Computed values

| compound | symmetry | system | functional | net magnetic moment μ [μ_B/atom] |
|---|---|---|---|---|
| vanadium aluminum fluoride (VAlF5) | Immm, No. 71 | (001) facet, 3.8 Å thin film | HSEsol | 0.43 |
| Mg-Fe compound MgFe2 | P63/mmc, No. 194 | (10-10) facet, 4.1 Å thin film | HSE12 | 1.93 |
| Pt6Ni5Zn | Immm | (001) surface, 17.2 Å film | r2SCAN meta-GGA | 0.55 |
| FeIr2Ni | I-4m2 | - | HSE06 hybrid DFT | 1.09 |